When YPd9Ga2 (P4/mmm) is calculated with r2SCAN meta-GGA, the Y-4d N(E_F) per eV per Y atom is 0.36, the Pd-4d N(E_F) per eV per Pd atom is 0.64, the Ga-4s N(E_F) per eV per Ga atom is 0.18 and the Ga-4p N(E_F) per eV per Ga atom is 0.19.
When LaNiPuO6 (P-31c) is calculated with r2SCAN+U, the electron DOS mass m_de is 20 m_0, the conduction band effective density of states N_c at 300 K is 2.2e+21 per cm³, the energy offset of the next same-spin conduction band is 0.02 eV, the hole effective mass is 8.2 m_0, the density-of-states mass m_d* for holes is 13 m_0 and the effective density of states at the valence band edge at 300 K is 1.2e+21 per cm³.
When BaLaAlO4 (P21/m) is calculated with r2SCAN meta-GGA, the energy above the hull (EAH) is 96 meV/atom, the cohesive energy is 6.31 eV atom⁻¹ and the density is 5.24 g cm⁻³.
We ran r2SCAN meta-GGA on Sc4Ru3Sn (R-3m) and found that its C_abs/V of a small sphere in water (400–700 nm) is 14 μm²/μm³ and its C_abs/V of a small sphere in water (700–1350 nm) is 5.6 μm²/μm³.